Calculated properties

According to r2SCAN+rVV10 on rescaled PBEsol geometries, the step along [010] on the Al-ended (100) surface of RuAl [Pm-3m] (unreconstructed, one layer high, from the vicinal (401) surface with terraces 11.9 Å wide, second lowest-energy edge termination in PBEsol at midway chemical potentials, whose least coordinated atom is Al with 8 neighbours, with 0.5 fewer Al atoms per period than the crystal and its terraces would have) (remark: this method missed its lab check) has a ledge energy per edge period with μ at the mean of its pure-element bounds of 1202 meV, a step energy per unit length at chemical potentials midway between the pure-element limits of 403.2 meV/Å, a ruthenium-rich step-edge formation energy per repeat (μ_Ru at its pure-element value) of 852 meV and an aluminum-rich step-edge formation energy per repeat (μ_Al at its pure-element value) of 1552 meV.
At the r2SCAN+rVV10 on rescaled PBEsol geometries level, the close-packed B-type step (triangular microfacet) on the (111) surface of Pt [Fm-3m] (obtained from the unreconstructed stepped (775) surface with single-layer steps and 15.2 Å terraces) (remark: this method missed its lab check; run without spin, though a magnetic state lies lower) shows a step energy per repeat unit along the edge of 247 meV and a step formation energy β per unit length of 88.7 meV/Å.
According to LDA on rescaled PBEsol geometries, the close-packed steps (A and B in turn) on the (0001) surface of Co [P63/mmc] (unreconstructed, one layer high, from the vicinal (01-14) surface with terraces 4.2 Å wide, mean of two alternating steps) (remark: the same calculation in r2SCAN+rVV10 missed its lab check) has a step energy per repeat unit along the edge of 505 meV and a step formation energy β per unit length of 207.9 meV/Å.
At the RPBE on rescaled PBEsol geometries level, the close-packed B-type step (triangular microfacet) on the (111) surface of Al3Sc (L12 structure, unreconstructed, one layer high, from the vicinal (332) surface with terraces 13.3 Å wide, lowest-energy edge termination in PBEsol at midway chemical potentials, whose least coordinated atom is Al with 7 neighbours, with 0.33 fewer Sc atoms per period than the crystal and its terraces would have) (remark: the same calculation in r2SCAN+rVV10 missed its lab check) shows a ledge energy per edge period with μ at the mean of its pure-element bounds of 565 meV, a step energy per unit length at chemical potentials midway between the pure-element limits of 96.6 meV/Å, an aluminum-rich step-edge formation energy per repeat (μ_Al at its pure-element value) of 275 meV and a scandium-rich step-edge formation energy per repeat (μ_Sc at its pure-element value) of 855 meV.